{"compound": "Hg2Sb2Te5", "space_group": "P-3m1", "system": "neutral Te vacancy defect (next to 3 Sb), 36-atom cell", "method": "DFT (LDA)", "density of states within about 0.4 eV of the Fermi level [states/eV per atom]": 0.376}
{"compound": "PtSTe", "space_group": "P3m1", "system": "substitutional As impurity at the S site, 1 in 9", "method": "PBE+D3(BJ)", "density of states within about 0.4 eV of the Fermi level [states/eV per atom]": 0.270}
{"compound": "TiNbSi4 (titanium niobium silicide)", "space_group": "Amm2", "system": "neutral Nb-on-Ti antisite, 30-atom cell", "method": "DFT-r2SCAN", "density of states within about 0.4 eV of the Fermi level [states/eV per atom]": 0.384}
{"compound": "β-Nb2N", "system": "neutral native Nb interstitial, 27-atom cell", "method": "DFT (LDA)", "density of states within about 0.4 eV of the Fermi level [states/eV per atom]": 0.501}